compound & symmetry & case & theory & remark & result \\
\hline
wurtzite GaN & P63mc & interstitial H next to interstitial H, in its lowest form at each charge & r²SCAN & not checked against measurements & minimum principal component of the elastic dipole tensor for q = 0 (positive = expansive) 5.2 eV; P$_2$ (q = 0), elastic dipole tensor eigenvalue with P$_1$ ≤ P$_2$ ≤ P$_3$ (positive for expansion) 6.7 eV; P$_1$ in the 0 charge state (elastic dipole principal values ordered P$_1$ ≥ P$_2$ ≥ P$_3$, positive for dilatation of the crystal) 6.7 eV \\
interstitial oxygen in amorphous InGaZnO$_4$ & - & at a site where it rests at charge 0 as a peroxide ion, with O bonded to Ga at 2.00 Å, Zn at 2.28 Å, and O bonded to Ga at 1.93 Å, Zn at 2.14 Å, In at 2.43 Å, Fermi level at the conduction band minimum, against ½O2 & HISS & a learned potential made the glass; not checked against measurements, and a related check on crystals missed; one site in one model & charged-state formation energy (q = 0) 0.60 eV \\
a-SiO$_2$ (4.1 OH/nm²) & - & (cyclopentadienyl)tris(dimethylamido)hafnium adsorbed on a full inhibitor layer of 1,3-dimethylimidazol-2-ylidene (bound by IMe + H* → C5H9N2*; 0.7 per nm²), 1.45 nm² supercell & r2SCAN+rVV10 & one patch of a glass that a learned potential made; the slab has a lower form & shortest distance from the molecule's Hf to the surface's O 2.39 Å; h(Hf) of the precursor above the uppermost heavy atom of the unperturbed layer 1.0 Å; Bader charge of the adsorbate -0.02 e \\
one Li atom on a free-standing trigonal-prismatic (1H) NbS$_2$ monolayer missing one S atom from its upper face & - & landing site when arriving from above & rev-vdW-DF2 & the same calculation in r2SCAN+rVV10 missed its lab check & z (mid-plane of the sheet = 0) 3.03 Å \\
rupture of the Si–N linkage of Si(NH$_2$)$_3$-NHSiH$_3$, a molecular model of silicon nitride, by HF together with HCl in aqueous medium & - & 3 further explicit waters, etchant at 1 mol/L, its parts already together, a second alternative to the lowest path found, associative path & ωB97M-V/C-PCM//B3LYP-D4 & this method missed its lab check; ωB97M-V's Si-N barriers are far below those from measured etch rates & ΔG‡ at 25 °C (maximum rise in G from the reactants or any prior minimum) 77.6 kJ mol⁻¹ \\
borophosphosilicate glass with three B and two P to 14 Si (modelled as Si28B6P4O75) & - & reaction P-O + HF → P-F + H-O of one molecule with one P-O bond, at one 1.56 Å bond picked as typical, with the attacked P bonded to 4 O, and the leaving O to 1 P and 1 Si at an angle of 151° to the bond & rev-vdW-DF2 on r2SCAN+rVV10 geometries & barely checked against measurements; the glass is a bond-switching model; other bonds change too; probably about 0.2 eV too low, to judge by coupled cluster on molecules; the highest of 3 saddles; the H passes by way of another atom; a higher saddle may lie on the way & energy of the transition state with respect to the separated reactants (free molecule and glass) 0.89 eV; activation energy relative to the molecule's lowest-energy state next to the bond 1.35 eV \\
reaction [Co(C$_2$H$_7$O$_7$P$_2$)(H$_2$O)$_4$]⁺(aq) ⇌ [Co(C$_2$H$_6$O$_7$P$_2$)(H$_2$O)$_4$](aq) + H⁺(aq) & - & ligand, in any protonation state: 1-hydroxyethane-1,1-diphosphonate & ωB97M-V/C-PCM//B3LYP-D4 with no outer waters and a literature proton hydration energy & the same calculation in ωB97M-V/SMD missed its lab check & acidity constant pK_a at 25 °C -4.2 \\
pristine RuAl(110) & - & O atom (in C2CoNO3; bonded to N) of reacted Co(CO)3(NO) (split into C2CoNO3 (on Al and Ru) and CO (on Ru)), coverage 1.00 × 10¹⁴ cm⁻² & PBEsol ΔSCF on r2SCAN+rVV10 geometries & not checked against measurements; other products may be lower & ΔBE(O 1s) vs. O bonded to N in Co(CO)$_3$(NO)(g) (adsorbate-free surface work function Φ added) -4.41 eV \\
bare Mo(110) surface & - & Mo(CO)6 adsorbed on a full inhibitor layer of butylphosphonic acid (bound by BuPO3H2 → PC4H10O3* + ½ H2; 5.9 per nm²), less one molecule per cell,, 1.54 nm² supercell & transition-state theory on r2SCAN+rVV10 & not checked against measurements; the reference layer relaxed to a lower form; with estimated vibrations & log10(k$_{des}$/s⁻¹) for molecular desorption at 150 °C 12.5 \\
bare Ru(0001) & - & reaction [CH3O3S]* + Ru(EtCp)2 → EtCp* + [CH3O3S]Ru(EtCp)* (Ru(EtCp)2 = bis(ethylcyclopentadienyl)ruthenium) at a full inhibitor layer of methanesulfonic acid (bound by MeSO3H → CH3SO3* + ½ H2; 5.7 per nm²), 1.57 nm² cell, gas at 10 Pa & transition-state theory on rev-vdW-DF2//r2SCAN+rVV10 & not checked against measurements; a surface atom is drawn up, over an unknown barrier; an inhibitor lifts off the surface, over an unknown barrier; from a constrained structure, not a true saddle; includes a rearrangement of the surface; its electronic state is in doubt; the final products' energy is unknown; with estimated vibrations & log10(net TOF / s⁻¹) at 150 °C, without competing reactions -81.2; log10(net TOF / s⁻¹) at 250 °C, without competing reactions -66.0; log10(net TOF / s⁻¹) at 350 °C, without competing reactions -55.6 \\
reaction cod* + O* → cyclo[CH2CH2CHCHCH2CHCHCH]* + OH* on Cu(111) & - & cod: 1,5-cyclooctadiene & harmonic transition-state theory on RPBE//rev-vdW-DF2 & - & log10 of the forward rate constant in site⁻¹ s⁻¹ at 200 °C and unit coverages 4.1; log10 of the forward rate constant in site⁻¹ s⁻¹ at 300 °C and unit coverages 5.5; log10 of the forward rate constant in site⁻¹ s⁻¹ at 400 °C and unit coverages 6.5; log10 of the backward rate constant in site⁻¹ s⁻¹ at 300 °C and unit coverages 6.6 \\
polar Pca2₁ orthorhombic HfO$_2$ & - & (101) epitaxial film, in-plane biaxial strain +2% & r2SCAN+rVV10 & - & average transverse effective charge Z*$_T$ of Hf 5.21 e; average transverse effective charge Z*$_T$ of O -2.60 e \\